Calculated properties

interstitial H near the interface of pseudomorphic Al0.5Ga0.5N on GaN(0001), 6.3 Å into the Al0.5Ga0.5N from interface 1, the Ga face, (0001), of GaN against Al0.5Ga0.5N, bonded to 1 Ga + 1 N at charge +1, bonded to 2 Al + 1 Ga at charge -1 by DFT-HSE06 (remark: one site in one model; the H stays a proton, with its electrons on the stack's own atoms; this method missed its lab check) => isotropic HFCC (69Ga) of the atom with the largest spin population, charge state 0 2145.0 MHz
an As vacancy near the interface of HfO2 on GaAs(110), 5.0 Å into the GaAs from interface 1, the upper (110) face of GaAs against HfO2, at a site bonded to 4 Ga by DFT-HSE06 (remark: one site in one model; this method missed its lab check) => isotropic HFCC (69Ga) of the atom with the largest spin population, charge state 0 1918.4 MHz
N vacancy near the interface of SiO2 on the polar faces of Al0.25Ga0.75N, 3.9 Å into the Al0.25Ga0.75N from interface 1, the metal face, (0001), of Al0.25Ga0.75N against SiO2, at a site bonded to 2 Al + 2 Ga by DFT-HSE06 (remark: one site in one model; this method missed its lab check) => isotropic HFCC (69Ga) of the atom with the largest spin population, charge state 0 1545.6 MHz
vacant oxygen site near the boundary between amorphous SiO2 and the (-201) face of β-phase Ga2O3, 1.7 Å into the β-Ga2O3 from interface 2, at a site bonded to 3 Ga by DFT-HSE06 (remark: one site in one model; this method missed its lab check) => isotropic HFCC (69Ga) of the atom with the largest spin population, charge state +1 5565.2 MHz
an Al dangling bond (backed by three N) with Ge in place of the Al near the interface of Si3N4 on the polar faces of Al0.25Ga0.75N, 0.7 Å into the Al0.25Ga0.75N from interface 1, the metal face, (0001), of Al0.25Ga0.75N against Si3N4 by DFT-HSE06 (remark: one site in one model; this method missed its lab check) => isotropic HFCC (69Ga) of the atom with the largest spin population, charge state -1 3103.8 MHz